Calculations on N on As's site next to O on As's site in zinc-blende GaAs (space group F-43m) (charge +1) with r2SCAN (remark: such values missed their lab check; one k-point can split like atoms by about 0.3 eV) yield an initial-state As 3d core-level binding-energy shift relative to the perfect crystal, averaged over 2 atoms 3.1 Å from the defect center of 0.28 eV, a defect-induced change in the 3d binding energy of one arsenic atom 3.5 Å from the center of the defect (initial-state model, relative to the perfect crystal) of 0.42 eV, an initial-state As 3d core-level binding-energy shift relative to the perfect crystal, averaged over 2 atoms 5.1 Å from the defect center of 0.14 eV, an initial-state As 3d core-level binding-energy shift relative to the perfect crystal, averaged over 2 atoms 5.4 Å from the defect center of 0.18 eV and a defect-induced change in the 3d binding energy of one arsenic atom 5.9 Å from the center of the defect (initial-state model, relative to the perfect crystal) of 0.12 eV.

Calculations on the V$_{As}$ defect in AlAs (q = +1) with r2SCAN (remark: such values missed their lab check) yield an initial-state As 3d core-level binding-energy shift relative to the perfect crystal, averaged over 12 atoms 4.0 Å from the defect center of 0.38 eV.

With r2SCAN, we obtain for the V$_{As}$ defect in CuAu-I ordered In$_{0.5}$Ga$_{0.5}$As (+1 charge state, (001) monolayer superlattice of In and Ga planes approximating the largely random alloy) (remark: such values missed their lab check; one k-point can split like atoms by about 0.3 eV) an initial-state As 3d core-level binding-energy shift relative to the perfect crystal, averaged over 2 atoms 3.9 Å from the defect center of 0.32 eV, an initial-state As 3d core-level binding-energy shift relative to the perfect crystal, averaged over 4 atoms 4.0 Å from the defect center of 0.40 eV, an As 3d BE(defective) − BE(pristine), initial state only, 4-atom mean for the lower-valued of 2 kinds of site at 4.3 Å from the defect centre of 0.07 eV and an initial-state ΔE$_B$(As 3d) w.r.t. perfect crystal (avg. of 2 atoms at r = 4.3 Å from defect center, higher-valued of 2 site types at this r) of 0.29 eV.